## the aqueous cleavage of the Zn-O bond of Zn(OH)(H2O)2-OIn(OH)2(H2O) (a cluster model of an oxide of In, Ga, Zn or Sn, such as IGZO or ITO) by OH⁻, 3 further explicit waters, etchant at 1 mol/L, hydrolysis
B3LYP-D4/C-PCM results
remark: this method missed its lab check; the metal has fewer neighbors than in many solids, so may react far more easily than its film; the metal may hold too few waters; ωB97M-V's barriers on metals are below measured ones; forms with a further bridge, which can be much lower, were left out
ΔG(lower → upper point) at T = 25 °C using the barrier-determining pair from ωB97M-V: 47.1 kJ/mol

## the gas-phase ion-pair formation e⁻ + YHEt2 → YHEt⁺ (rearranged) + C2H5⁻ + e⁻
B2GP-PLYP-D3(BJ)//ωB97X-D3(BJ) results
remark: not checked against measurements
0 K thermochemical threshold energy: 8.68 eV

## HfZrO4 (Pc), vacancy of Hf next to a vacancy of O, polar orthorhombic phase, Hf and Zr in alternate (001) planes, charge -1, spin 1/2, on the O site with 2 Hf and 1 Zr at a mean 2.11 Å, about C1 symmetry, nucleus: O with 2 Hf at 2.06 to 2.13 Å, 1 O at 2.22 Å and 1 Zr at 2.23 Å, 2.22 Å from the atom with the most spin
PBEsol on HSE06 geometries results
remark: this charge is never the stable one
¹⁷O isotropic hyperfine coupling constant: -38.8 MHz
oxygen-17 anisotropic hyperfine constant b, defined by A∥ = a + 2b: -50.4 MHz
nuclear quadrupole coupling constant of ¹⁷O: -4.41 MHz
net unpaired spin inside the atomic Voronoi polyhedron: 0.323 electrons

## aqueous cleavage of the Si-O bond of Si(CH3)2(OSi(CH3)3)-OSi(CH3)3 by acid hydrolysis with H3O⁺, microsolvated by 3 additional H2O, c(etchant) = 1 mol/L, direct path without an adduct
ωB97M-V/SMD//B3LYP-D4 results
remark: this method missed its lab check; probably too high, as the hydronium must stay beside the bond
Eel(reactant complex) − Eel(separated reactants): -50.9 kJ/mol
Eel(product complex) − Eel(separated reactants): -29.9 kJ/mol

## Be/O co-substituted wurtzite Al0.75Sc0.25N (4.17% of cation sites Be, 4.17% of anion sites O), cell and ions relaxed to zero stress, single Al34Sc12Be2N46O2 SQS cell
HSE06 results
remark: the same calculation in r2SCAN+rVV10 missed its lab check
electromechanical coupling coefficient k_t²: 17.6 %

## NF3 on clean monoclinic HfO2(-111), intact molecule, surface coverage 0.76 nm^-2
r2SCAN+rVV10 results
remark: at best metastable, as a reacted form is lower in r2SCAN+rVV10
substrate deformation energy E_def,sub: 0.01 eV
deformation energy of the adsorbate: 0.02 eV
interaction term of the adsorption energy, with adsorbate and surface in their deformed geometries: -0.54 eV
nonlocal dispersion component of E_ads: -0.21 eV
ΔZPVE upon adsorption: 0.04 eV
highest harmonic vibrational frequency of the adsorbate: 1078 cm⁻¹

## gas-phase reaction MoO2Cl2(NH3) → MoO2Cl2 + NH3
a collision-limit estimate on r2SCAN-D4//PBE0-D3(BJ) results
remark: not checked against measurements
maximum possible log10 k∞ at 200 °C, k∞ in s⁻¹: 10.1
maximum possible log10 k∞ at 300 °C, k∞ in s⁻¹: 11.4
maximum possible log10 k∞ at 400 °C, k∞ in s⁻¹: 12.2

## an extra La atom in amorphous TiN, relaxed from the largest voids, mean over sites
r²SCAN results
remark: a learned potential made the glass
Bader charge of La at the transition state of the easiest hop: 1.50 e
Bader volume of La at the transition state of the easiest hop: 19.0 Å3
magnetic moment of La at the saddle point of the lowest-barrier hop: 0.0 μB
distance from La to its nearest atom at the easiest hop's saddle: 2.27 angstrom

## gaseous FeCl2(CO)3, name: tricarbonyldichloroiron
ωB97M-V//ωB97X-D3(BJ) results
remark: a ground state's spin is unsure
ΔE_relax (cation, neutral geometry → cation geometry): -0.38 eV
energy change of the anion on relaxation from the neutral geometry: -1.07 eV

## amorphous ZrO2, reaction Zr-O + H2O → Zr-OH + H-O of one molecule with one Zr-O bond, at one 2.05 Å bond picked as typical, with the attacked Zr bonded to 6 O, and the leaving O to 3 Zr at angles of 99° and 125° to the bond, in the product
r2SCAN+rVV10 results
remark: a learned potential made the glass; other bonds change too; the attacked bond doesn't fully break
d(Zr–O) between the attacked and leaving atoms: 2.33 angstrom
interatomic distance from the attacked Zr center to the O of the reacting molecule: 2.24 angstrom
r(O_mol···H_transferred): 4.35 angstrom
distance between the leaving-group oxygen and the transferring hydrogen: 0.98 angstrom

## otherwise H-saturated Si(110) surface, band of the symmetric Ge-H stretch of GeH3 bonded to Si (one mode per cell) at the reacting site before the step GeH3* → GeH* + H2(g) (at two bonded surface atoms (Si-GeH3 and Si-H)), A_cell = 1.3 nm²
rev-vdW-DF2 results
average length of the stretching bonds: 1.544 angstrom

## amorphous SiO2 with 4.1 OH per nm², etch step (*O)Si(OH)3 + H2O(g) + H2O(g) → *OH + H2O(g) + Si(OH)4(g) (H2O breaking the last Si-O back bond, with a second H2O as the proton's relay; once the site has reacted with 2 H2O), at the Si that starts bonded to O at 1.61, O at 1.61, O at 1.63 and O at 1.65 Å, whose 1.63 Å bond breaks, 1.45 nm² cell
transition-state theory on RPBE//r2SCAN+rVV10 results
remark: r2SCAN+rVV10 missed its lab check on barriers; a higher saddle may lie on the way; one patch of a glass that a learned potential made; one site of one small amorphous model; the products lie above the transition state; the surface is metastable, as it has a lower form
log10 of the rate constant in s⁻¹ for reaction from the adsorbed state at 25 °C: -21.2
log10 of the rate constant in s⁻¹ for reaction from the adsorbed state at 250 °C: -7.7

## HfCl4 adsorbed on Si-terminated HfSi(210) (axes b < c < a)
detailed balance with unit sticking on rev-vdW-DF2 results
remark: this method missed its lab check on binding energies
common logarithm of the desorption rate coefficient k_des in s⁻¹ at 200 °C: -10.3
common logarithm of the desorption rate coefficient k_des in s⁻¹ at 300 °C: -5.5
common logarithm of the desorption rate coefficient k_des in s⁻¹ at 400 °C: -2.2

## clean (100) surface of TiN, pentanenitrile adsorbed, 1.16 nm² supercell, gas pressure 10 Pa
transition-state theory on r2SCAN+rVV10 results
remark: not checked against measurements
log10 θeq of the intact molecule at 250 °C, neglecting reactions: -3.9

## gas-phase ion-pair formation e⁻ + InMe(SiH3) → In(SiH3)⁺ + CH3⁻ + e⁻
PBE0-D3(BJ)//ωB97X-D3(BJ) results
remark: not checked against measurements
0 K thermochemical threshold energy: 8.44 eV

## SnO2 (P42/mnm) with Br on 3.12% of the O sites (1.7×10²¹ cm⁻³), periodic array of neutral dopants, at the undoped r2SCAN lattice, site symmetry m, no spin-orbit coupling
HSE06 on r2SCAN geometries results
remark: not checked against measurements; another form is close in energy, and other methods may prefer it
doping-induced valence band edge shift (aligned at the host cores): 0.017 eV
valence-band-edge spectral weight after doping: 75 %
bromine character of the valence band edge: 11 %
CBM energy of the doped crystal relative to the pristine CBM, after alignment at the host cores: -0.166 eV
conduction-band-edge spectral weight after doping: 97 %
Br character at the bottom of the conduction band: 1.9 %

## Ge-doped polar orthorhombic ZrO2 (Pca2₁) with Ge on 3.12% of cation sites, cell and ions relaxed to zero stress, single Zr31GeO64 SQS cell
HSE06 on r2SCAN+rVV10 geometries results
remark: not checked against measurements
computed VBM–CBM gap (counting any defect levels): 5.46 eV

## SiCl2SiCl3 adsorbed on Si-terminated tetragonal MoSi2(112)
rev-vdW-DF2 results
remark: this method missed its lab check
formation energy relative to HCl(g), SiH4(g) and H2(g): -5.35 eV

## As dangling bond, one As, one Ga and one In backbond, near the Al2O3/In0.5Ga0.5As(001) interface with As-terminated In0.5Ga0.5As, 1.4 Å into the In0.5Ga0.5As from interface 2, the lower As-terminated (001) face of In0.5Ga0.5As against Al2O3, total charge 0, reaction: among the atoms of As• + HCl, a step that breaks As-H and forms As-H
r2SCAN+rVV10 + transition-state theory with a kT/h prefactor results
remark: one path at one site in one model; a more direct path may be much lower; not checked against measurements
decadic logarithm of the forward rate constant in 1/s, corrected for zero-point energy, at 125 °C: -5.2
decadic logarithm of the forward rate constant in 1/s, corrected for zero-point energy, at 400 °C: 2.4
log10 k_−1 (k_−1 in s⁻¹, reverse step, ZPE-corrected) at 125 °C: -6.7
log10 k_−1 (k_−1 in s⁻¹, reverse step, ZPE-corrected) at 400 °C: 1.5

## isolated system of one neutral zinc atom and one neutral tin atom, lowest-lying state found, measured from the free-atom dissociation limit
scalar-relativistic Hartree-Fock results
remark: not checked against measurements
interaction potential at an internuclear distance of 2.2 Å: 0.906 eV
interaction potential at an internuclear distance of 2.4 Å: 0.170 eV

## amorphous Ga-Zn oxide (Ga:Zn = 1:2), Ga atom (bonded to 4 O at 1.81 to 1.87 Å), defect-free, quenched sample 1
r²SCAN results
remark: such values missed their lab check; a learned potential made the glass
gallium-71 quadrupolar coupling C_Q: -9.7 MHz
EFG asymmetry parameter η: 0.16

## isolated system of one neutral hydrogen atom and one neutral iodine atom, lowest-energy state found, zero impact parameter, as a function of c.m. collision energy
scalar-relativistic Hartree-Fock results
remark: not checked against measurements
minimum approach distance at an energy of 1 eV: 1.203 angstrom
minimum approach distance at an energy of 3 eV: 1.131 angstrom
minimum approach distance at an energy of 10 eV: 0.983 angstrom
minimum approach distance at an energy of 30 eV: 0.790 angstrom
minimum approach distance at an energy of 100 eV: 0.547 angstrom
minimum approach distance at an energy of 300 eV: 0.3622 angstrom

## amorphous InGaZnO4 (cooled at 270 K/ps), O atom (bonded to 1 In, 1 Ga and 2 Zn; 3.10 Å from the defect) at an O vacancy holding two H (charge 0; as two H on metals; the missing O was bonded to 1 In, 1 Ga and 2 Zn; nearest metals Ga at 1.9 Å, Zn at 2.1 Å, Zn at 3.1 Å, In at 3.3 Å and In at 3.4 Å)
HSE06 on r2SCAN geometries results
remark: such values missed their lab check; a learned potential made the glass; includes a lasting rearrangement of the glass
¹⁷O quadrupolar coupling constant C_Q: 2.63 MHz

## bare (0001)-oriented cobalt surface, ordered monolayer of the phosphonic acid C11H23O3P (R-PO(OH)2 → RPO3H* + ½ H2, R = undec-10-enyl)
BEEF-vdW on rev-vdW-DF2 geometries results
remark: not checked against measurements; a small difference, which magnifies errors
reaction energy ΔEr per molecule inserted into the monolayer (from 3.17 to 3.81 molecules/nm², negative if downhill): -0.9 eV
reaction energy ΔEr per molecule inserted into the monolayer (from 3.81 to 4.76 molecules/nm², negative if downhill): -3.3 eV

## Pd-Al compound Pd2Al3 (P-3m1), Pd_Al–V_Al defect complex
r2SCAN + transition-state theory with r2SCAN vibrations results
remark: this method missed its lab check on diffusion in compounds; its lowest form is 2 × Al vacancy plus Pd interstitial; a lower path may exist
log10 of the defect diffusion coefficient along the c axis in cm²/s at 300 °C: -12.3

## gallium nitride GaN, point defect Cu_Ga, charge -1, spin 1/2, about Cs symmetry, nucleus: Cu with 4 N at 1.96 to 2.05 Å, part of the defect and with the most spin
DD-PBE0 on HSE06 geometries results
remark: not checked against measurements
copper-63 quadrupolar coupling constant: -139 MHz

## Fe adatom on a free-standing 1T-PtS2 monolayer with a nearest-neighbour S divacancy across the layer, one vacancy in the top and one in the bottom face, at the site where it adsorbs
r2SCAN+rVV10 results
q_Bader(Fe): 0.81 e
Hirshfeld moment on Fe: 3.40 μB
total spin magnetic moment: 4 μB
minimum Fe–Pt distance: 2.39 angstrom

## Ga-Zn-O in the amorphous phase (Ga:Zn at. ratio 1:1), O atom (bonded to 2 Ga and 1 Zn at 1.82 to 1.96 Å), sample 1, generated by quenching, no defect introduced
r2SCAN with semicore states results
remark: such values missed their lab check; a learned potential made the glass
¹⁷O quadrupolar coupling constant C_Q: 5.60 MHz

## gas-phase dissociative ionization e⁻ + ScEtCl2 → ScCl2 + C2H5⁺ + 2 e⁻
B2GP-PLYP-D3(BJ)//ωB97X-D3(BJ) results
remark: not checked against measurements
0 K thermochemical threshold energy: 11.10 eV

## reactant-complex minimum on the gas-phase potential energy surface for MoCl5 + cyclo[OSiH2OSiH2OSiH2OSiH2] → Mo(OSiH2OSiH2OSiH2OSiH2Cl)Cl4, doublet; second reactant: a molecular model of a siloxane ring of four Si; surface modeled: silica
ωB97X-D3(BJ) results
d(Si–Cl) for the bond formed by the reaction: 3.22 angstrom
Si-Cl Mayer bond order (bond formed by the reaction): 0.07

## CF2CO(ads) → CFCO(ads) + F(ads) on the Ru(0001) surface
rev-vdW-DF2 results
remark: not checked against measurements
ΔE of reaction with adsorbates at infinite separation: -0.73 eV

## gas-phase dissociative electron attachment e⁻ + ZrCp2Me → ZrCpMe + Cp⁻
r2SCAN-D4//ωB97X-D3(BJ) results
remark: not checked against measurements
0 K thermochemical threshold energy: 2.78 eV